First-principles data

crystal; space group; functional; remark; energy change ΔE on giving off solid Se [eV/atom]
Bi3InSe6; R3m; r2SCAN+rVV10; the crystal is unstable; 0.59